DFT results

GGA-PBEsol run on HfZrV4N6 (space group C2/m) finished: density ρ = 8.002 g/cc, mean NN distance = 2.031 Å, unit cell dimension a = 9.589 Å, cell length b = 4.253 Å, unit-cell edge length c = 5.979 Å, lattice angle β of the conventional cell = 108.4 °